At the HSE level, substitutional Ga on the Si site near the interface of Si₃N₄ on the polar faces of Al₀.₂₅Ga₀.₇₅N (1.9 Å into the amorphous Si3N4 from interface 1, the metal face, (0001), of Al0.25Ga0.75N against Si3N4, at a site bonded to 4 N) (remark: one site in one model; a metastable level; includes a wider rearrangement of the stack; involves a charge at which the stack's own anions bond to each other; the defect moves or rebonds away from this site; this method missed its lab check) shows a +1/0 CTL relative to the Al₀.₂₅Ga₀.₇₅N VBM of 2.16 eV, a CTL (+1/0) depth below the Al₀.₂₅Ga₀.₇₅N CBM of 1.56 eV, a thermodynamic transition level ε(+1/0) relative to the valence band maximum of amorphous Si₃N₄ of 1.50 eV and an energy from the +1/0 transition level up to the amorphous Si₃N₄ CBM of 2.94 eV.